Al2BaTe4 (space group P4/nbm, no. 125) by r²SCAN, of the electrons alone, at long wavelengths → optical birefringence 0.223, index of refraction 2.487
ThO4C (space group Amm2, no. 38) by HSE06, of the electrons alone, at long wavelengths → optical birefringence 0.119, index of refraction 1.914